Relaxed structures from a DFT study of Ir on Al's site in InAl3P4 (P-43m)

They can include metastable forms and reference structures, such as a clean host or a free molecule. Learned potentials proposed many of the starting structures, and made any amorphous part.

A periodic cell (Al35In12IrP48, charge -2, atomic moments summing to 1.2 μB), relaxed in r2SCAN:
96
Lattice="5.5794 11.1589 5.5794 5.5794 5.5794 -11.1589 -5.5794 11.1589 -5.5794" pbc="T T T"
In 0.058 16.801 -16.67
P 1.445 18.251 -15.18
Al 0.001 13.969 -13.944
Al 2.783 22.261 -13.912
P 1.453 15.301 -12.611
In 0.005 11.164 -11.165
Al 2.779 13.948 -11.173
In -0.059 16.796 -11.219
Al 2.8 19.538 -11.17
In 5.573 22.323 -11.153
In 5.526 11.098 -11.108
P 4.047 9.661 -9.702
P 1.446 12.629 -9.703
P 7.035 12.572 -9.695
P -1.461 15.287 -9.707
P 4.134 15.265 -9.709
P 1.458 18.179 -9.721
P 7.043 18.177 -9.692
P 4.134 20.86 -9.691
P 7.036 23.775 -9.695
Ir 5.57 8.481 -8.423
Al 2.775 11.125 -8.403
Al -0.018 13.945 -8.38
Al 5.582 13.913 -8.371
Al 2.779 16.719 -8.389
Al 0.001 19.511 -8.392
Al 5.577 19.528 -8.374
Al 2.789 22.314 -8.371
Al 8.368 22.311 -8.364
Al 2.818 5.614 -8.333
Al 8.383 16.723 -8.349
P 4.175 7.119 -7.135
P 7.067 9.614 -7.061
P 4.114 18.18 -7.05
P 7.014 20.858 -7.055
P 1.446 9.688 -7.039
P -1.461 12.607 -7.036
P 4.125 12.577 -7.047
P 1.46 15.262 -7.039
P 7.031 15.265 -7.032
P 9.699 18.182 -7.011
P 1.449 20.852 -7.039
P 4.116 23.779 -7.038
Al 2.784 2.788 -5.569
In 0.006 5.574 -5.571
Al 2.821 8.325 -5.632
In -0.004 11.143 -5.586
In 5.637 11.093 -5.643
Al 2.802 13.912 -5.595
Al 8.383 13.952 -5.561
In 0.003 16.722 -5.581
In 5.574 16.73 -5.58
Al 2.791 19.517 -5.585
Al 8.345 19.541 -5.573
Al -2.811 13.9 -5.529
P 4.135 9.687 -4.155
P 1.477 7.018 -4.119
P -1.444 9.682 -4.125
P 1.465 12.594 -4.125
P 7.032 12.603 -4.131
P -1.441 15.268 -4.122
P 4.12 15.26 -4.129
P 9.708 15.304 -4.122
P 1.46 18.185 -4.123
P 7.027 18.179 -4.123
P 4.124 20.854 -4.134
Al -0.003 2.775 -2.759
Al 2.775 5.545 -2.773
Al 0.006 8.34 -2.797
Al 2.803 11.122 -2.808
Al -2.797 11.171 -2.818
Al 0.003 13.93 -2.79
Al 5.59 13.934 -2.79
Al 2.792 16.719 -2.79
Al 0.011 19.524 -2.774
Al 5.583 19.515 -2.794
Al 2.792 22.301 -2.784
P -1.453 7.026 -1.456
P 4.124 7.022 -1.461
P 1.468 9.676 -1.456
P -1.445 12.602 -1.456
P 4.115 12.603 -1.467
P 7.033 15.275 -1.454
P -1.46 18.197 -1.458
P 4.119 18.181 -1.458
P 1.449 4.104 -1.421
P 1.455 15.273 -1.448
P 1.453 20.863 -1.445
Al 2.782 8.33 0.013
In 0.011 11.146 -0.007
In 5.573 11.151 0.002
Al 2.791 13.936 0.008
Al 2.792 19.523 0.001
P 4.124 9.683 1.458
P 7.03 12.605 1.465
P 4.127 15.27 1.462

A periodic cell (Al35In12IrP48, charge -1, atomic moments summing to 0.6 μB), relaxed in r2SCAN:
96
Lattice="5.5794 11.1589 5.5794 5.5794 5.5794 -11.1589 -5.5794 11.1589 -5.5794" pbc="T T T"
P 1.45 18.342 -15.207
Al 0 13.996 -13.944
Al 2.779 16.809 -13.945
Al 2.799 22.247 -13.925
P 4.117 12.615 -12.606
P 1.45 15.333 -12.608
P 4.112 23.772 -12.612
In -0.009 11.181 -11.168
Al 2.778 13.965 -11.169
In -0.043 16.832 -11.205
In 5.61 5.688 -11.097
In 5.536 11.098 -11.127
Al 2.85 19.517 -11.11
P 4.058 9.598 -9.736
P 1.463 12.617 -9.707
P 7.037 12.556 -9.69
P -1.45 15.309 -9.718
P 4.138 15.265 -9.701
P 1.471 18.184 -9.692
P 4.152 20.881 -9.677
P 7.036 23.804 -9.695
Al 2.805 5.654 -8.359
Ir 5.58 8.487 -8.386
Al 2.78 11.099 -8.4
Al 5.585 13.906 -8.369
Al 0 13.958 -8.386
Al 2.792 16.716 -8.372
Al 0.006 19.522 -8.376
Al 5.579 19.527 -8.371
Al 2.792 22.327 -8.366
P 4.147 7.171 -7.096
P -1.458 12.626 -7.051
P 4.13 12.557 -7.053
P 7.001 20.883 -7.066
P 7.106 9.555 -7.031
P 1.429 9.702 -7.031
P 1.469 15.262 -7.03
P 7.029 15.267 -7.037
P 4.114 18.191 -7.043
P 9.687 18.201 -7.041
P 1.453 20.866 -7.036
P 4.115 23.805 -7.043
Al 2.786 2.814 -5.578
In -0.002 5.589 -5.585
Al -2.794 8.397 -5.573
Al 2.779 8.364 -5.589
In 5.627 11.073 -5.636
In -0.009 11.171 -5.583
Al 2.81 13.907 -5.591
Al -2.779 13.96 -5.573
Al 8.383 13.964 -5.566
In 0.024 16.744 -5.582
In 5.57 16.729 -5.586
Al 2.79 19.532 -5.582
Al 8.306 19.535 -5.622
P 1.446 7.039 -4.114
P -1.467 9.732 -4.114
P 4.132 9.694 -4.134
P 1.471 12.601 -4.118
P 7.035 12.6 -4.146
P -1.416 15.28 -4.131
P 4.12 15.268 -4.13
P 9.706 15.333 -4.121
P 1.464 18.208 -4.11
P 7.007 18.202 -4.138
P 4.117 20.876 -4.132
Al -0.005 2.794 -2.782
Al -2.795 5.592 -2.794
Al 2.782 5.575 -2.79
Al -0.014 8.373 -2.784
Al 2.807 11.139 -2.791
Al 0.02 13.943 -2.785
Al 5.593 13.945 -2.8
Al 2.794 16.733 -2.789
Al -0.001 19.538 -2.768
Al 5.566 19.533 -2.796
Al 2.781 22.322 -2.788
P 1.454 4.128 -1.453
P 4.129 7.027 -1.46
P 4.126 12.62 -1.461
P 7.042 15.305 -1.47
P 4.108 18.208 -1.455
P 1.472 9.681 -1.449
P -1.419 12.617 -1.436
P 1.462 15.288 -1.445
P 1.437 20.899 -1.429
Al 2.784 8.327 0.014
In 0.023 11.141 0.006
In 5.576 11.16 0.004
Al 2.795 13.948 0.007
In 0.007 16.757 0.008
P 4.121 9.688 1.452
P 1.467 12.609 1.465
P 7.033 12.626 1.454
P 4.124 15.291 1.455
Al 2.796 11.143 2.796

A periodic cell (Al35In12IrP48, charge +1, atomic moments summing to 0.6 μB), relaxed in r2SCAN:
96
Lattice="5.5794 11.1589 5.5794 5.5794 5.5794 -11.1589 -5.5794 11.1589 -5.5794" pbc="T T T"
P 1.454 18.264 -15.192
Al -0.002 13.949 -13.945
Al 2.817 16.738 -13.903
P 4.125 12.597 -12.6
P 1.45 15.287 -12.609
P 4.118 23.768 -12.611
In -0.014 11.175 -11.161
Al 2.792 13.95 -11.152
In 0.002 16.781 -11.186
In 5.57 5.627 -11.122
In 5.592 11.144 -11.128
Al 2.831 19.496 -11.145
P 1.454 12.615 -9.699
P -1.459 15.306 -9.726
P 4.135 15.285 -9.712
P 1.46 18.199 -9.706
P 4.133 20.87 -9.708
P 7.044 23.783 -9.688
P 4.12 9.626 -9.646
Ir 5.585 8.394 -8.375
Al -2.802 11.165 -8.365
Al -0.003 13.969 -8.37
Al 5.586 13.954 -8.372
Al 2.798 16.735 -8.376
Al 8.371 16.737 -8.363
Al 0.006 19.532 -8.369
Al 5.581 19.527 -8.368
Al 2.791 22.31 -8.372
Al 8.366 22.309 -8.362
Al 2.767 11.162 -8.344
P 4.144 7.111 -7.123
P 7.044 9.617 -7.087
P 4.127 12.613 -7.051
P 1.429 9.712 -7.039
P -1.473 12.626 -7.028
P 1.462 15.289 -7.037
P 7.036 15.286 -7.031
P 4.106 18.211 -7.044
P 9.702 18.209 -7.03
P 1.454 20.867 -7.036
P 7.025 20.87 -7.025
P 4.107 23.786 -7.042
Al -2.794 8.376 -5.567
Al 2.777 8.409 -5.592
In 5.577 11.138 -5.617
In -0.005 11.18 -5.567
Al 8.367 13.948 -5.585
Al -2.771 13.994 -5.57
Al 2.798 13.95 -5.585
In 5.559 16.742 -5.601
In 0.023 16.764 -5.586
Al 2.783 19.539 -5.574
Al 8.331 19.502 -5.586
P 1.469 7.033 -4.145
P -1.458 9.712 -4.117
P 4.138 9.7 -4.139
P 1.475 12.617 -4.127
P 7.04 12.595 -4.144
P -1.42 15.29 -4.124
P 4.126 15.286 -4.132
P 9.707 15.288 -4.125
P 1.464 18.208 -4.106
P 7.004 18.2 -4.125
P 4.116 20.879 -4.124
Al 0 2.797 -2.791
Al 2.792 5.586 -2.791
Al 0.013 8.366 -2.786
Al 2.802 11.155 -2.796
Al 5.579 13.944 -2.807
Al 0.033 13.952 -2.788
Al -2.764 16.733 -2.817
Al 2.793 16.735 -2.788
Al 8.348 16.743 -2.831
Al -0.003 19.54 -2.778
Al 5.552 19.535 -2.789
P 4.125 7.04 -1.464
P 1.471 9.699 -1.457
P -1.422 12.621 -1.454
P 4.127 12.619 -1.465
P 7.038 15.294 -1.468
P 4.109 18.204 -1.453
P 1.452 4.129 -1.447
P 1.464 15.29 -1.447
P 1.446 20.89 -1.421
Al 2.801 8.369 0.002
In 0.031 11.158 0.01
In 5.579 11.164 -0.001
Al 2.799 13.95 0
Al 8.36 13.955 -0.004
In 0.013 16.749 0.005
In 5.567 16.741 -0.008
P 1.465 7.032 1.466
P 4.127 9.709 1.461
P 1.472 12.625 1.465
P 7.033 12.622 1.459
P 4.125 15.287 1.458

A periodic cell (Al17In6IrP24, charge +2), relaxed in HSE06:
48
Lattice="-5.5794 -5.5794 5.5794 -5.5794 5.5794 5.5794 -5.5794 0 -11.1589" pbc="T T T"
P -6.985 1.521 -7.089
Al -8.37 -2.721 -5.598
In -11.135 0.011 -5.598
In -5.524 0 -5.576
Al -8.372 2.857 -5.56
P -9.768 -4.05 -4.058
P -7.033 -1.437 -4.139
P -9.702 1.466 -4.148
P -12.55 -1.52 -4.049
Ir -11.165 -2.793 -2.782
Al -8.359 0.028 -2.847
Al -2.791 -0.011 -2.791
Al -11.16 2.792 -2.79
Al -5.586 2.787 -2.763
Al -13.959 0.023 -2.731
P -7.014 -4.121 -1.456
P -9.769 -1.521 -1.529
P -4.117 -1.467 -1.461
P -7.052 1.435 -1.456
P -9.704 4.108 -1.452
P -15.291 -1.439 -1.439
P -12.622 1.471 -1.432
Al -8.358 -2.848 0.011
In -11.188 0.011 0.014
In -5.582 -0.021 -0.016
In -0.057 0.003 -0.006
Al -8.363 2.775 0.005
P -7.05 -1.467 1.433
P -9.691 1.431 1.448
P -9.711 -4.115 1.473
P -12.62 -1.429 1.479
P -4.149 1.459 1.457
P -7.042 4.115 1.458
Al -2.792 0.004 2.723
Al -5.572 -2.794 2.761
Al -8.369 -0.028 2.787
Al -11.143 2.787 2.774
Al -5.6 2.788 2.803
Al -13.949 0.005 2.857
P -7.03 -4.113 4.105
P -9.687 -1.467 4.143
P -4.123 -1.429 4.104
P -7.052 1.432 4.131
Al -8.381 -2.849 5.57
In -11.155 -0.021 5.59
Al -8.378 2.776 5.575
P -9.686 1.432 7.034
P -7.035 4.109 7.033

A periodic cell (Al17In6IrP24, charge +1, net moment 1 μB), relaxed in HSE06:
48
Lattice="-5.5794 -5.5794 5.5794 -5.5794 5.5794 5.5794 -5.5794 0 -11.1589" pbc="T T T"
P -7.044 -1.447 -9.687
P -7.062 1.544 -7.096
P -9.707 -1.447 -7.024
Al -8.333 -2.747 -5.591
In -5.547 0.055 -5.635
Al -8.407 2.832 -5.565
In -11.192 -5.525 -5.526
In -11.167 -0.043 -5.539
P -6.994 -1.42 -4.164
P -9.682 -4.035 -4.055
P -9.714 1.449 -4.132
P -12.615 -1.537 -4.019
Ir -11.163 -2.816 -2.788
Al -8.345 0.007 -2.844
Al -2.79 -0.002 -2.79
Al -11.161 2.792 -2.79
Al -5.58 2.786 -2.788
Al -13.977 0.008 -2.736
P -9.708 -1.542 -1.558
P -6.988 -4.124 -1.465
P -4.116 -1.464 -1.46
P -7.047 1.445 -1.469
P -9.697 4.131 -1.471
P -12.609 1.453 -1.447
Al -8.341 -2.834 -0.014
In -11.154 -0.043 -0.046
In -5.593 -0.017 -0.016
Al -8.369 2.786 -0.01
P -7.05 -1.466 1.442
P -12.612 -1.446 1.448
P -9.696 1.418 1.421
P -9.697 -4.113 1.451
P -4.172 1.456 1.465
P -7.043 4.116 1.459
Al -5.584 -2.79 2.787
Al -13.913 0.008 2.818
Al -8.37 -0.016 2.789
Al -2.826 0.009 2.762
Al -11.13 2.789 2.756
Al -5.612 2.789 2.822
P -7.044 -4.111 4.129
P -9.693 -1.468 4.134
P -7.046 1.42 4.159
P -4.168 4.157 4.164
Al -8.399 -2.83 5.594
In -11.144 -0.016 5.593
Al -8.372 2.787 5.59
P -9.696 1.448 7.05

A periodic cell (Al17In6IrP24, charge -1, net moment 1 μB), relaxed in HSE06:
48
Lattice="-5.5794 -5.5794 5.5794 -5.5794 5.5794 5.5794 -5.5794 0 -11.1589" pbc="T T T"
P -7.032 -1.397 -9.676
Al -8.376 0.08 -8.337
P -9.675 -1.443 -7.034
P -7.117 1.609 -7.005
Al -8.279 -2.793 -5.642
In -5.609 0.099 -5.643
In -11.132 -5.483 -5.522
In -11.193 -0.1 -5.52
Al -8.461 2.787 -5.515
P -9.623 -3.976 -4.155
P -6.994 -1.435 -4.164
P -12.599 -1.612 -4.066
P -9.747 1.402 -4.081
Ir -11.161 -2.919 -2.793
Al -13.927 -0.082 -2.796
Al -8.396 -0.084 -2.783
Al -2.791 0.006 -2.789
Al -11.16 2.796 -2.789
Al -5.607 2.787 -2.807
P -9.724 -1.616 -1.511
P -12.574 1.404 -1.499
P -7.075 1.443 -1.477
P -9.708 4.183 -1.482
P -6.998 -4.112 -1.446
P -4.117 -1.458 -1.448
In -11.124 -0.098 -0.062
Al -8.349 -2.786 0.004
In -5.602 0.004 -0.012
Al -8.397 2.808 -0.026
P -9.711 1.434 1.421
P -4.162 1.467 1.449
P -7.047 4.122 1.449
P -9.698 -4.116 1.455
P -7.022 -1.456 1.474
P -12.642 -1.441 1.456
Al -5.556 -2.79 2.807
Al -8.371 0.012 2.79
Al -13.941 0.079 2.759
Al -11.143 2.795 2.765
Al -5.6 2.794 2.814
P -7.044 -4.112 4.126
P -9.72 -1.458 4.105
P -7.031 1.433 4.161
P -4.168 4.14 4.163
Al -8.393 -2.785 5.578
In -11.137 0.003 5.591
Al -8.345 2.809 5.607
P -9.668 1.445 7.058

A periodic cell (Al17In6IrP24, charge -2, net moment 2 μB), relaxed in HSE06:
48
Lattice="-5.5794 -5.5794 5.5794 -5.5794 5.5794 5.5794 -5.5794 0 -11.1589" pbc="T T T"
P -7.041 -1.423 -9.684
Al -8.385 0.023 -8.31
P -7.084 1.517 -7.058
P -9.712 -1.475 -7.005
Al -8.339 -2.825 -5.568
In -5.63 0.054 -5.643
Al -8.401 2.753 -5.589
In -11.111 -5.527 -5.519
In -11.2 -0.069 -5.508
P -9.652 -4.069 -4.103
P -7.014 -1.449 -4.129
P -9.723 1.436 -4.103
P -12.596 -1.528 -4.034
Ir -11.161 -2.886 -2.797
Al -8.387 -0.036 -2.769
Al -2.792 0.018 -2.789
Al -11.16 2.785 -2.79
P -7.026 -4.123 -1.458
P -9.726 -1.534 -1.547
P -12.598 1.438 -1.476
P -7.039 1.473 -1.47
P -9.7 4.155 -1.473
P -4.125 -1.446 -1.449
In -11.118 -0.07 -0.076
Al -8.39 -2.753 -0.046
In -5.596 0.014 0.003
Al -8.386 2.806 -0.014
P -9.696 -4.126 1.426
P -12.607 -1.475 1.426
P -9.716 1.45 1.436
P -7.037 4.135 1.45
P -7.043 -1.454 1.464
P -4.135 1.457 1.461
Al -13.933 0.021 2.732
Al -11.151 -2.788 2.761
Al -5.593 -2.786 2.819
Al -8.371 0.023 2.79
Al -11.158 2.791 2.78
Al -5.585 2.792 2.8
P -9.7 -1.457 4.116
P -7.027 1.451 4.144
P -4.147 4.128 4.129
P -7.047 -4.125 4.154
Al -8.351 -2.752 5.627
In -11.143 0.014 5.576
Al -8.355 2.807 5.596
P -9.705 1.475 7.051
Al -8.355 -0.033 8.349

A periodic cell (Al17In6IrP24, charge +4, net moment 2 μB), relaxed in HSE06:
48
Lattice="-5.5794 -5.5794 5.5794 -5.5794 5.5794 5.5794 -5.5794 0 -11.1589" pbc="T T T"
P -6.975 1.548 -7.108
Al -8.357 -2.715 -5.622
In -11.111 0.021 -5.623
In -5.505 -0.025 -5.554
Al -8.386 2.861 -5.546
P -7.047 -1.451 -4.122
P -9.702 1.461 -4.138
P -12.603 4.106 -4.128
P -9.774 -4.021 -4.022
P -12.559 -1.527 -4.018
Ir -11.161 -2.777 -2.778
Al -8.351 0.035 -2.842
Al -2.787 -0.032 -2.79
Al -11.16 2.787 -2.79
Al -13.974 0.029 -2.73
Al -5.595 2.784 -2.748
P -7.028 -4.096 -1.47
P -9.764 -1.508 -1.543
P -4.111 -1.462 -1.451
P -15.285 -1.451 -1.45
P -7.055 1.439 -1.444
P -12.628 1.469 -1.441
P -9.712 4.098 -1.444
Al -8.364 -2.838 0.015
In -11.211 0.018 0.035
In -5.57 -0.015 -0.012
In -0.073 -0.022 -0.038
Al -8.364 2.768 0.013
P -7.051 -1.46 1.427
P -9.682 1.422 1.446
P -9.71 -4.102 1.49
P -12.629 -1.432 1.491
P -4.122 1.481 1.474
P -7.043 4.118 1.451
Al -5.576 -2.794 2.739
Al -2.793 -0.026 2.71
Al -8.371 -0.036 2.782
Al -11.119 2.783 2.778
Al -5.614 2.781 2.8
Al -13.944 -0.024 2.88
P -7.027 -4.101 4.09
P -9.691 -1.46 4.14
P -4.125 -1.436 4.09
P -7.065 1.421 4.129
Al -8.38 -2.843 5.542
In -11.163 -0.025 5.579
Al -8.372 2.773 5.569
P -9.684 1.441 7.024

A periodic cell (Al17In6IrP24, charge -4), relaxed in HSE06:
48
Lattice="-5.5794 -5.5794 5.5794 -5.5794 5.5794 5.5794 -5.5794 0 -11.1589" pbc="T T T"
P -7.033 -1.413 -9.686
Al -8.344 0.039 -8.265
P -7.002 1.531 -7.093
P -9.715 -1.475 -6.991
In -5.711 0.034 -5.612
Al -8.349 2.704 -5.622
Al -8.409 -2.871 -5.52
In -11.226 -0.06 -5.506
P -9.747 -4.053 -4.053
P -12.574 -1.529 -4.052
P -7.079 -1.479 -4.074
P -9.725 1.442 -4.106
Ir -11.165 -2.798 -2.782
Al -5.622 -2.778 -2.76
Al -2.799 0.033 -2.782
Al -11.168 2.772 -2.781
Al -8.441 -0.034 -2.713
P -9.752 -1.528 -1.509
P -12.609 1.443 -1.455
P -9.729 4.166 -1.451
P -7.082 -4.114 -1.443
P -4.138 -1.428 -1.435
P -7.039 1.503 -1.449
In -11.108 -0.06 -0.059
Al -8.433 -2.712 -0.021
In -5.599 0.043 0.027
Al -8.409 2.826 -0.001
In -16.629 0.032 0.051
P -9.724 -4.137 1.435
P -12.623 -1.474 1.427
P -7.04 -1.43 1.5
P -9.736 1.497 1.482
P -4.1 1.467 1.462
P -7.039 4.149 1.455
Al -13.994 0.034 2.706
Al -11.164 -2.768 2.755
Al -5.595 -2.771 2.843
Al -8.381 0.059 2.804
Al -5.556 2.804 2.786
P -9.721 -1.433 4.108
P -7.023 1.5 4.119
P -7.035 -4.138 4.163
Al -8.32 -2.713 5.622
In -11.163 0.044 5.572
Al -8.352 2.826 5.602
P -9.718 1.498 7.05
Al -8.31 -0.034 8.309
P -9.676 -1.475 9.675

A periodic cell (Al17In6IrP24, charge -3, net moment 1 μB), relaxed in HSE06:
48
Lattice="-5.5794 -5.5794 5.5794 -5.5794 5.5794 5.5794 -5.5794 0 -11.1589" pbc="T T T"
P -7.02 -1.416 -9.694
Al -8.33 0.066 -8.305
P -7.023 1.562 -7.059
P -9.664 -1.469 -7.025
Al -8.345 -2.87 -5.582
In -5.669 0.052 -5.626
Al -8.388 2.709 -5.586
In -11.067 -5.528 -5.542
In -11.199 -0.101 -5.535
P -9.71 -4.016 -4.108
P -12.598 -1.583 -4.116
P -7.038 -1.48 -4.119
P -9.732 1.4 -4.101
Ir -11.158 -2.804 -2.795
Al -5.594 -2.794 -2.789
Al -2.79 0.008 -2.793
Al -11.155 2.769 -2.793
Al -8.425 -0.088 -2.741
P -9.713 -1.585 -1.474
P -12.582 1.402 -1.491
P -7.054 1.461 -1.473
P -9.715 4.167 -1.471
P -7.046 -4.119 -1.442
P -4.126 -1.452 -1.447
In -11.111 -0.099 -0.059
Al -8.378 -2.746 0.014
In -5.593 0.02 0.004
Al -8.397 2.809 -0.024
P -9.711 -4.142 1.444
P -12.647 -1.466 1.434
P -9.719 1.463 1.446
P -4.109 1.464 1.438
P -7.034 4.129 1.439
P -7.006 -1.448 1.5
Al -11.185 -2.786 2.745
Al -13.983 0.065 2.716
Al -5.552 -2.787 2.826
Al -8.367 0.035 2.787
Al -5.565 2.789 2.782
P -7.025 -4.142 4.127
P -9.729 -1.449 4.074
P -7.016 1.465 4.128
P -4.117 4.099 4.112
Al -8.356 -2.747 5.559
In -11.141 0.018 5.567
Al -8.339 2.811 5.596
P -9.681 1.461 7.044
Al -8.31 -0.088 8.311

A periodic cell (Al17In6IrP24, charge +3, net moment 1 μB), relaxed in HSE06:
48
Lattice="-5.5794 -5.5794 5.5794 -5.5794 5.5794 5.5794 -5.5794 0 -11.1589" pbc="T T T"
P -6.987 1.548 -7.115
Al -8.371 -2.713 -5.617
In -11.121 0.016 -5.599
In -5.507 -0.019 -5.549
Al -8.371 2.863 -5.544
P -7.044 -1.442 -4.133
P -9.701 1.468 -4.148
P -12.605 4.103 -4.127
P -9.765 -4.019 -4.031
P -12.568 -1.527 -4.038
Ir -11.164 -2.777 -2.781
Al -8.352 0.04 -2.847
Al -2.787 -0.017 -2.791
Al -11.16 2.785 -2.789
Al -5.59 2.789 -2.753
Al -13.97 0.036 -2.732
P -7.029 -4.107 -1.47
P -9.753 -1.521 -1.535
P -4.109 -1.468 -1.462
P -15.283 -1.447 -1.446
P -7.045 1.434 -1.448
P -12.626 1.473 -1.433
P -9.713 4.102 -1.45
Al -8.35 -2.846 0.019
In -11.203 0.015 0.016
In -5.574 -0.023 -0.017
In -0.071 -0.022 -0.034
Al -8.36 2.773 0.005
P -7.043 -1.461 1.431
P -9.678 1.421 1.444
P -9.714 -4.104 1.478
P -12.618 -1.428 1.486
P -4.126 1.471 1.47
P -7.045 4.114 1.458
Al -5.57 -2.789 2.75
Al -2.79 -0.019 2.716
Al -8.37 -0.043 2.789
Al -11.134 2.78 2.769
Al -5.611 2.778 2.806
Al -13.95 -0.016 2.867
P -7.024 -4.102 4.1
P -9.696 -1.464 4.143
P -4.127 -1.429 4.098
P -7.066 1.423 4.136
Al -8.387 -2.845 5.556
In -11.163 -0.02 5.586
Al -8.38 2.771 5.58
P -9.697 1.431 7.029

A periodic cell (Al17In6IrP24, net moment 2 μB), relaxed in HSE06:
48
Lattice="-5.5794 -5.5794 5.5794 -5.5794 5.5794 5.5794 -5.5794 0 -11.1589" pbc="T T T"
P -7.027 -1.428 -9.691
Al -8.351 0.063 -8.376
P -9.669 -1.43 -7.049
P -7.035 1.576 -7.033
In -11.158 -5.527 -5.558
Al -8.329 -2.775 -5.618
In -11.167 -0.057 -5.562
In -5.583 0.053 -5.605
Al -8.412 2.804 -5.54
P -9.708 -4.005 -4.126
P -12.61 -1.575 -4.121
P -7.016 -1.444 -4.147
P -9.725 1.422 -4.109
Ir -11.161 -2.792 -2.788
Al -13.929 -0.053 -2.785
Al -8.393 -0.052 -2.795
Al -2.791 -0.009 -2.79
Al -11.161 2.788 -2.789
Al -5.614 2.789 -2.794
P -9.711 -1.573 -1.453
P -12.598 1.423 -1.47
P -7.069 1.435 -1.468
P -9.712 4.152 -1.468
P -7.015 -4.116 -1.443
P -4.12 -1.464 -1.45
Al -8.342 -2.813 0.039
In -11.152 -0.053 -0.019
In -5.595 -0.007 -0.009
Al -8.385 2.795 -0.015
P -9.707 1.439 1.436
P -4.147 1.462 1.444
P -7.041 4.116 1.449
P -9.709 -4.122 1.475
P -7.022 -1.458 1.476
P -12.65 -1.429 1.47
Al -5.549 -2.789 2.793
Al -8.371 0.002 2.79
Al -13.968 0.064 2.795
Al -11.15 2.789 2.777
Al -5.592 2.788 2.802
P -7.033 -4.119 4.104
P -9.719 -1.461 4.103
P -7.034 1.437 4.146
P -4.146 4.133 4.147
Al -8.398 -2.813 5.543
In -11.145 -0.007 5.586
Al -8.357 2.794 5.596
P -9.673 1.435 7.048

A periodic cell (Al17In6IrP24), relaxed in HSE06:
48
Lattice="-5.5794 -5.5794 5.5794 -5.5794 5.5794 5.5794 -5.5794 0 -11.1589" pbc="T T T"
P -7.05 -1.424 -9.677
P -7.109 1.562 -7.105
P -9.707 -1.463 -6.996
In -5.573 0.093 -5.68
Al -8.3 -2.774 -5.578
Al -8.441 2.806 -5.577
In -11.165 -5.485 -5.483
In -11.194 -0.085 -5.497
P -6.965 -1.408 -4.176
P -9.727 1.429 -4.118
P -9.632 -4.02 -4.046
P -12.658 -1.552 -3.999
Ir -11.164 -2.833 -2.793
Al -8.335 -0.012 -2.831
Al -2.79 0.013 -2.789
Al -11.162 2.795 -2.79
Al -13.989 -0.008 -2.747
P -9.667 -1.564 -1.582
P -6.971 -4.131 -1.466
P -4.114 -1.46 -1.462
P -12.595 1.432 -1.459
P -7.045 1.457 -1.473
P -9.69 4.151 -1.483
In -11.123 -0.086 -0.088
Al -8.327 -2.813 -0.034
In -5.601 -0.013 -0.022
Al -8.379 2.798 -0.014
P -9.692 -4.11 1.427
P -12.61 -1.462 1.417
P -7.039 -1.463 1.449
P -9.7 1.412 1.409
P -4.19 1.448 1.467
P -7.045 4.122 1.462
Al -11.125 2.789 2.748
Al -11.158 -2.792 2.771
Al -5.585 -2.79 2.807
Al -13.89 0.014 2.784
Al -8.371 -0.009 2.789
Al -2.848 0.017 2.798
Al -5.617 2.788 2.832
P -9.702 -1.467 4.128
P -7.05 -4.108 4.154
P -7.043 1.411 4.172
P -4.198 4.169 4.175
Al -8.413 -2.811 5.616
In -11.137 -0.013 5.597
Al -8.362 2.798 5.596
P -9.7 1.46 7.053

A periodic cell (Al17In6IrP24, charge -2), relaxed in HSE06:
48
Lattice="-5.5794 -5.5794 5.5794 -5.5794 5.5794 5.5794 -5.5794 0 -11.1589" pbc="T T T"
P -7.02 -1.391 -9.683
Al -8.321 0.124 -8.324
P -9.63 -1.433 -7.046
P -7.05 1.653 -7.012
Al -8.292 -2.833 -5.634
In -5.645 0.099 -5.631
In -11.096 -5.478 -5.53
In -11.192 -0.131 -5.535
Al -8.448 2.745 -5.526
P -9.687 -3.926 -4.145
P -7.009 -1.459 -4.148
P -9.753 1.375 -4.074
Ir -11.161 -2.784 -2.792
Al -13.895 -0.13 -2.828
Al -8.428 -0.131 -2.752
Al -2.793 -0.003 -2.79
Al -11.161 2.784 -2.788
Al -5.643 2.795 -2.825
P -12.569 1.375 -1.505
P -7.091 1.437 -1.483
P -9.719 4.188 -1.476
P -7.022 -4.107 -1.428
P -9.687 -1.656 -1.421
P -4.122 -1.457 -1.438
In -11.125 -0.129 -0.049
In -5.606 0.015 -0.005
Al -8.405 2.811 -0.029
Al -8.328 -2.778 0.076
P -9.723 1.446 1.425
P -4.138 1.472 1.433
P -7.042 4.123 1.441
P -9.716 -4.13 1.474
P -12.69 -1.432 1.463
P -6.985 -1.443 1.521
Al -13.995 0.125 2.746
Al -5.52 -2.788 2.825
Al -8.37 0.032 2.789
Al -11.157 2.791 2.782
Al -5.586 2.79 2.799
P -7.03 -4.129 4.106
P -9.754 -1.444 4.06
P -4.154 4.12 4.15
P -7.019 1.443 4.155
Al -8.414 -2.778 5.507
In -11.135 0.012 5.583
Al -8.335 2.811 5.609
P -7.055 -1.652 7
P -9.652 1.437 7.059
